Calculated properties

Within ωB97M-V/SMD//B3LYP-D4, the transition state in the aqueous oxidation of the Si-Ge bond of SiH2(GeH3)-GeH3 (a cluster model of SiGe) by Br2 (3 further explicit waters, etchant at 1 mol/L, one-step oxidation; at this point: Si-O forms, Ge-Br forms, Si-Ge breaks, Br-Br breaks and H transfer) is found to have a Si–Ge(leaving group) Wiberg bond index of 0.66, an IAO-derived charge of the silicon center of 0.32 e and an IAO charge on the leaving Ge of 0.33 e. Within ωB97M-V/SMD//B3LYP-D4, the first transition state in the aqueous cleavage of the Si-Ge bond of SiH2(OH)-GeH3 (a cluster model of SiGe) by HF2⁻ with NH4⁺ (3 further explicit waters, etchant at 1 mol/L, its parts already together, associative path; at this point: Si-F forms and 2 H transfers) is found to have a Si–Ge(leaving group) Wiberg bond index of 0.95, an IAO-derived charge of the silicon center of 0.90 e, an IAO charge on the leaving Ge of 0.17 e and a Wiberg bond order (WBO) of the forming silicon–fluorine bond of 0.14.